Calculated properties

| compound | space group | method | average DOS within approximately ±0.2 eV of the Fermi level [states/eV per atom] | ⟨v_F⟩ [10⁵ m/s] | G_VRH [GPa] | modulus of elasticity (Hill average) [GPa] | C11 [GPa] | C12 [GPa] |
|---|---|---|---|---|---|---|---|---|
| ZnZrRuRh | F-43m, cubic | HSE06 | 0.491 | 6.093 | 80.13 | 210.7 | 284.7 | 142.0 |